Computed values

| compound | symmetry | case | functional | remark | result | observed |
|---|---|---|---|---|---|---|
| Zn5Be2S7 | R3m | (0001)-plane biaxial strain: +3% | PBEsol | - | V/N 18.6 Å³ per atom | - |
| ordered SnS0.6Se0.4 | Immm | - | PBEsol | - | bulk elastic modulus 59 GPa | - |
| Au2SrO2 | I4_1/amd | - | MACE-MPA-0 (machine-learned potential) | - | E_f -1.21 eV/atom | - |
| Pb3MgSe2Te2 | R3m | (10-10)-plane biaxial strain: -2% | r²SCAN | - | hole effective mass mh* harmonically averaged over directions 0.165 mₑ; strain energy 5.870 meV/atom; average in-plane stress (tensile positive) -1.585 GPa | - |
| Co3Rh | P-6m2 | - | LDA | doubtful: the average over energy may be far from the value at the Fermi level itself, and can even change the other way | density of states within about 0.2 eV of the Fermi energy 1.297 states/eV per atom | - |
| beta-cristobalite SiO2 | I-42d | - | MACE-MPA-0 (machine-learned potential) | - | single-crystal elastic constant C44 21.21 GPa; polycrystalline Poisson's ratio ν (Hill average) 0.069; aggregate compressional wave velocity VP 5.558 km/s; transverse wave speed cT in a polycrystalline solid 3.782 km/s; θD^el 489.3 K | SiO2 (amorphous): Poisson's ratio 0.17, longitudinal speed of sound 6.02 km/s (290 K); SiO2 (amorphous, fused quartz): transverse speed of sound 3758 m/s (298 K); SiO2 (hexagonal, P3121): Debye temperature 602 K (from elastic constants, from elastic data) |
| VNb6 | C2/m | - | PBEsol | - | V/N 16.9 Å³ per atom | - |
| Ru3Al2B2 | Cmmm | - | LDA | - | density of states within about 0.2 eV of the Fermi energy 0.410 states/eV per atom | - |
| BiSnAu2 | P3m1 | in the Cu2SnBi lattice | r²SCAN | - | mean distance to the closest neighbouring atom 2.652 Å; ⟨d⟩ from the Au site to its 8 NNs 2.716 Å | - |
| GeCl3 | R-3 | - | evGW0@r2SCAN | doubtful: the result may owe much to the strain of another method's geometry | reflectivity R(λ = 589 nm) 5.985 %; n(589 nm) 1.648; n(193 nm) 1.900; imaginary refractive index (193 nm) 0.000 | - |
| SrMg3PbN4 | Cm | - | PET-OMat-S (machine-learned potential) | - | V/N 15.1 Å³ per atom | - |
| Cd4Te3S | Amm2 | - | SCAN | - | calculated lowest direct band-gap energy E_dir 0.715 eV | - |
| C4H4S2 | P2_1 | - | HSE06+D3 | - | theoretical density 1.277 g/cc; mean distance to the closest neighbouring atom 1.254 Å; a 4.314 Å; length of lattice vector b 8.768 Å; cell parameter along the c axis 8.186 Å; lattice angle β of the conventional cell 102.5 ° | - |
| AlAuAg2Sc4 | R-3m | - | SevenNet-0 (machine-learned potential) | without LO-TO splitting | highest optical phonon frequency at Γ 210 cm-1 | - |
| ScPtCuIn | F-43m | - | r²SCAN | - | a 6.471 Å; theoretical density 10.26 g/cc; mean distance to the closest neighbouring atom 2.802 Å | - |
| MgAu8 | I4/mmm | - | PBEsol | - | V/N 16.9 Å³ per atom | - |